With harmonic transition-state theory on RPBE//rev-vdW-DF2, we obtain for the reaction RhCl2* → RhCl* + Cl* on Rh(211) precovered with 5.6 CO per nm² (1.07 nm² cell) a log10 of the forward rate coefficient in s⁻¹ at 200 °C of 7.0, a log10 of the forward rate coefficient in s⁻¹ at 300 °C of 8.0, a log10 of the forward rate coefficient in s⁻¹ at 400 °C of 8.7 and a log10 of the site-normalized backward rate constant in s⁻¹ at unit coverages, 300 °C of 9.4.
With harmonic transition-state theory on rev-vdW-DF2, we obtain for the reaction Mo(CH2CHCH2)Cp(CO)2* + H* → Mo(CH2CHCH2)(CO)2* + CpH* on Mo(321) (remark: this method missed its lab check on barriers; the barrier may be far too high, as the path may not begin at the reactant's lowest pose; only an estimate, as no saddle converged) a lg(kf/s⁻¹) at 200 °C, site-normalised, unit coverages of -19.4, a lg(kf/s⁻¹) at 300 °C, site-normalised, unit coverages of -13.4, a lg(kf/s⁻¹) at 400 °C, site-normalised, unit coverages of -9.3 and a log10 of the site-normalized backward rate constant in s⁻¹ at unit coverages, 300 °C of -16.4.
With harmonic transition-state theory on r2SCAN+rVV10//rev-vdW-DF2, we obtain for hydrogen loss from adsorbed SiH2Br2 (SiH2Br2* → SiHBr2* + H*) on the Si/Ti-terminated C54-TiSi2(131) slab with bulk axes a < b < c (remark: the same calculation in rev-vdW-DF2 missed its lab check on barriers; an adsorbate has partly split; the barrier may be too low, as DFT didn't follow the whole path; it probably has a faster way to split) a log10 of the forward rate coefficient in s⁻¹ at 200 °C of 9.8, a log10 of the forward rate coefficient in s⁻¹ at 300 °C of 10.4 and a log10 of the forward rate coefficient in s⁻¹ at 400 °C of 10.8.
With harmonic transition-state theory on rev-vdW-DF2, we obtain for NH3(a) + F(a) → NH2(a) + HF(a) on TaSi2(10-12) (Si-terminated) (remark: this method missed its lab check on barriers; the saddle is mainly another motion than the bond's breaking) a lg(kf/s⁻¹) at 200 °C, site-normalised, unit coverages of 0.3, a lg(kf/s⁻¹) at 300 °C, site-normalised, unit coverages of 2.5, a lg(kf/s⁻¹) at 400 °C, site-normalised, unit coverages of 4.0 and a log10 of the site-normalized backward rate constant in s⁻¹ at unit coverages, 300 °C of 6.4.
Calculations on the reaction Ru(EtCp)(dmpd)* → Ru(cyclo[C(CHCH3)CHCHCHCH])(dmpd)* + H* on Ru(0001) precovered with 5.0 O per nm² (1.59 nm² cell, dmpd: 2,4-dimethylpentadienyl) with harmonic transition-state theory on optB88-vdW//rev-vdW-DF2 (remark: the same calculation in rev-vdW-DF2 missed its lab check on clean surfaces' barriers; the barrier may be too high, as the path starts above the reactants' lowest state; may be too fast, as any rise to the separated fragments isn't counted) yield a log10 of the forward rate coefficient in s⁻¹ at 200 °C of 3.4, a log10 of the forward rate coefficient in s⁻¹ at 300 °C of 5.0 and a log10 of the forward rate coefficient in s⁻¹ at 400 °C of 6.1.
Calculations on the reaction CHNH* → HCN* + H* on Al-terminated Al3Ti(110) with harmonic transition-state theory on RPBE//rev-vdW-DF2 yield a log10 of the forward rate coefficient in s⁻¹ at 200 °C of 3.6, a log10 of the forward rate coefficient in s⁻¹ at 300 °C of 5.3, a log10 of the forward rate coefficient in s⁻¹ at 400 °C of 6.6 and a log10 of the site-normalized backward rate constant in s⁻¹ at unit coverages, 300 °C of 5.7.
With harmonic transition-state theory on rev-vdW-DF2, we obtain for the reaction cyclo[CH2CH2CH2CH2CH2]* → cyclo[CH2CH2CH2CH2CH]* + H* on Cu(111) (remark: this method missed its lab check on barriers) a log10 of the forward rate coefficient in s⁻¹ at 200 °C of -1.6, a log10 of the forward rate coefficient in s⁻¹ at 300 °C of 0.8, a log10 of the forward rate coefficient in s⁻¹ at 400 °C of 2.4, a log10 of the site-normalized backward rate constant in s⁻¹ at unit coverages, 300 °C of 9.1 and a log10 of the reactive uptake coefficient per gas-surface collision at T = 300 °C of -11.1.
With harmonic transition-state theory on rev-vdW-DF2, we obtain for the CH2CCHC* fragmentation step giving CH2C* + CHC* on an Ir(111) slab (remark: this method missed its lab check on barriers) a log10 of the forward rate coefficient in s⁻¹ at 200 °C of -1.1, a log10 of the forward rate coefficient in s⁻¹ at 300 °C of 1.6, a log10 of the forward rate coefficient in s⁻¹ at 400 °C of 3.4 and a log10 of the site-normalized backward rate constant in s⁻¹ at unit coverages, 300 °C of 2.9.